First-principles data

## amorphous Si$_{0.64}$Ca$_{0.28}$Al$_{0.08}$O$_{x}$
r2SCAN with HSE06's shift results
remark: a learned potential made the glass
calculated Tauc band gap: 6.46 eV
n (λ = 633 nm): 1.580

## amorphous Zr–Ti–Si (58 at.% Zr, 15 at.% Ti and 27 at.% Si)
r2SCAN results
remark: a learned potential made the glass
mass density ρ$_{m}$: 5.683 g/cm3
average number of nearest neighbors per atom: 11.9
mean bond distance: 3.048 Å
energy of formation: -0.419 eV per atom

## amorphous Zr–Ca–Ti–P (51 at.% Zr, 28 at.% Ca, 16 at.% Ti and 5 at.% P)
r2SCAN results
remark: a learned potential made the glass
mass density ρ$_{m}$: 4.199 g/cm3
average number of nearest neighbors per atom: 11.9
mean bond distance: 3.310 Å
energy of formation: 0.0649 eV per atom

## amorphous silicon boron aluminum oxynitride (Si$_{0.57}$B$_{0.31}$Al$_{0.12}$O$_{0.597}$N$_{0.792}$)
r2SCAN with HSE06's shift results
remark: a learned potential made the glass
calculated Tauc band gap: 5.00 eV
n (λ = 633 nm): 1.784

## amorphous silicon yttrium aluminum oxynitride (Si$_{0.44}$Y$_{0.35}$Al$_{0.21}$O$_{1.251}$N$_{0.313}$)
r2SCAN+rVV10 results
remark: a learned potential made the glass
mass density ρ$_{m}$: 3.776 g/cm3
E-modulus: 115 GPa
⟨CN_cation⟩: 5.00
mean bond distance: 2.013 Å
energy of formation: -2.94 eV per atom

## amorphous Si$_{0.39}$Al$_{0.26}$B$_{0.18}$Ca$_{0.17}$O$_{x}$
r2SCAN+rVV10 results
remark: a learned potential made the glass
mass density ρ$_{m}$: 2.471 g/cm3
E-modulus: 63.6 GPa
⟨CN_cation⟩: 4.24
mean bond distance: 1.825 Å
energy of formation: -3.03 eV per atom

## amorphous silicon-boron-carbon (10 at.% Si, 35 at.% B and 55 at.% C, density 2.907 g/cm³)
r2SCAN+rVV10 results
remark: a learned potential made the glass
E-modulus: 401 GPa
mean bond distance: 1.667 Å
energy of formation: 0.391 eV per atom
P: 10 GPa

## amorphous Nb$_{0.57}$Ti$_{0.37}$Ta$_{0.06}$O$_{x}$
r2SCAN+rVV10 results
remark: a learned potential made the glass
mass density ρ$_{m}$: 4.563 g/cm3
E-modulus: 99.9 GPa
⟨CN_cation⟩: 5.70
mean bond distance: 1.956 Å
energy of formation: -3.01 eV per atom

## amorphous silicon oxynitride (SiO$_{0.444}$N$_{1.037}$)
r2SCAN results
remark: a learned potential made the glass
zero-frequency dielectric constant: 7.50

## amorphous Co66B34
r2SCAN results
remark: a learned potential made the glass
mass density ρ$_{m}$: 7.962 g/cm3
average number of nearest neighbors per atom: 11.8
mean bond distance: 2.315 Å
energy of formation: -0.0243 eV per atom

## amorphous Si66Al23B11 oxynitride with 20% N
r2SCAN with HSE06's shift results
remark: a learned potential made the glass
calculated Tauc band gap: 5.93 eV
n (λ = 633 nm): 1.613

## amorphous B–C (42 at.% B and 58 at.% C, density 1.859 g/cm³)
r2SCAN+rVV10 results
remark: a learned potential made the glass
E-modulus: 188 GPa
average number of nearest neighbors per atom: 3.37
mean bond distance: 1.563 Å
energy of formation: 0.442 eV per atom
P: -4.7 GPa

## amorphous germanium-silicon-selenium (50 at.% Ge, 20 at.% Si and 30 at.% Se)
r2SCAN+rVV10 results
remark: a learned potential made the glass
mass density ρ$_{m}$: 4.469 g/cm3
E-modulus: 60.0 GPa
average number of nearest neighbors per atom: 3.40
mean bond distance: 2.425 Å
energy of formation: -0.0275 eV per atom

## amorphous hafnium scandium oxynitride (Hf$_{0.65}$Sc$_{0.35}$O$_{0.73}$N$_{0.73}$)
r2SCAN+rVV10 results
remark: a learned potential made the glass
mass density ρ$_{m}$: 8.144 g/cm3
E-modulus: 168 GPa
⟨CN_cation⟩: 5.74
mean bond distance: 2.134 Å
energy of formation: -2.74 eV per atom

## amorphous aluminum silicon yttrium oxynitride (Al$_{0.54}$Si$_{0.3}$Y$_{0.16}$O$_{1.2}$N$_{0.3}$)
r2SCAN+rVV10 results
remark: a learned potential made the glass
mass density ρ$_{m}$: 3.348 g/cm3
E-modulus: 140 GPa
⟨CN_cation⟩: 4.59
mean bond distance: 1.893 Å
energy of formation: -2.83 eV per atom

## amorphous Ge–Te–Se (8 at.% Ge, 40 at.% Te and 52 at.% Se)
r2SCAN+rVV10 results
remark: a learned potential made the glass
mass density ρ$_{m}$: 4.916 g/cm3
E-modulus: 15.4 GPa
average number of nearest neighbors per atom: 2.27
mean bond distance: 2.550 Å
energy of formation: 0.0335 eV per atom

## amorphous Ge–Sb–Se (49 at.% Ge, 15 at.% Sb and 36 at.% Se)
r2SCAN+rVV10 results
remark: a learned potential made the glass
mass density ρ$_{m}$: 5.093 g/cm3
E-modulus: 38.0 GPa
average number of nearest neighbors per atom: 3.17
mean bond distance: 2.529 Å
energy of formation: -0.0340 eV per atom

## amorphous silicon boron oxynitride (Si$_{0.63}$B$_{0.37}$O$_{1.084}$N$_{0.487}$)
r2SCAN results
remark: a learned potential made the glass
zero-frequency dielectric constant: 4.46

## amorphous Si51.5Al40.5Y8 oxide
a learned potential results
ρ$_{mass}$: 2.660 g/cm3
atomic density: 72.88 atoms/nm³
⟨CN_cation⟩: 4.303

## amorphous Si87Zr13 oxynitride with 57% N
r2SCAN+rVV10 results
remark: a learned potential made the glass
mass density ρ$_{m}$: 3.238 g/cm3
E-modulus: 169 GPa
⟨CN_cation⟩: 4.26
mean bond distance: 1.787 Å
energy of formation: -1.88 eV per atom

## amorphous Zr$_{0.7}$La$_{0.3}$O$_{x}$
r2SCAN results
remark: a learned potential made the glass
zero-frequency dielectric constant: 25.4

## amorphous Mo–B (73 at.% Mo and 27 at.% B)
r2SCAN results
remark: a learned potential made the glass
mass density ρ$_{m}$: 9.089 g/cm3
average number of nearest neighbors per atom: 12.0
mean bond distance: 2.687 Å
energy of formation: 0.0296 eV per atom

## amorphous Si36In9As6Se49
r2SCAN with HSE06's shift results
remark: a learned potential made the glass; this method failed a lab check: Tauc gap, between like materials
calculated Tauc band gap: 1.61 eV

## amorphous arsenic-antimony-selenium (50 at.% As, 20 at.% Sb and 30 at.% Se)
r2SCAN results
remark: a learned potential made the glass
zero-frequency dielectric constant: 20.9